CuAl3 (P-6m2) / DFT (PBEsol) / calculated band gap 0.00 eV
Mn2FeTe3 (R32) / DFT (PBE) / magnetic moment 1.60 μ_B/atom
PtAl2 (I4/mmm) / DFT (PBEsol) / N(E) within ~0.2 eV of EF 0.240 states/eV per atom / average electron speed at the Fermi level 9.663 10⁵ m/s
Be2Cd2Se3Te (P3m1) / TASK / harmonic average of the effective mass of holes over crystal directions 0.434 m_0
cubic SnHfO3 / DFT (PBEsol) / harmonic average of the effective mass of holes over crystal directions 0.378 m_0 / Hill shear modulus 85.81 GPa / Young's modulus E in the Hill approximation 222.0 GPa / elastic tensor component C11 354.9 GPa / elastic tensor component C12 91.53 GPa
Zr2TiN3 (C2/m), C2/m-ordered, unlike-pair fraction 44% / DFT (r2SCAN) (remark: doubtful: it includes the strain energy of another functional's geometry) / ΔEf -1.94 eV per atom
SbNbTe4, sheet / DFT (LDA) / N(E) within ~0.2 eV of EF 0.586 states/eV per atom
Na2Mn2TeO6 (C2/m) / DFT (r2SCAN) / largest on-site spin moment 4.510 Bohr magnetons
TaGe (P63/mmc) / DFT (PBEsol) / N(E) within ~0.2 eV of EF 0.802 states/eV per atom / average electron speed at the Fermi level 4.056 10⁵ m/s
cubic perovskite CaHfO3 (Pm-3m) / rSCAN / conduction-band effective mass 0.52 m_0
ordered In0.5Al0.5N (P3m1), (0001) in-plane biaxial strain of +1% / DFT (LDA) / strain energy 2.563 meV/atom / average in-plane stress (tensile positive) 3.170 GPa
HS (P41212) / rev-vdW-DF2 / K0 11 GPa